Computed values

Crystal; Symmetry; System; Method; Theoretical E_g [eV]
trigonal MgZnSe2; P3m1; ε_biax = -1.5% in the (0001) plane, all other strains zero; revTPSS; 2.0
tetragonal InBN2; P-4m2; ε_biax = +1% in the (110) plane, all other strains zero; DFT (PBEsol); 0.7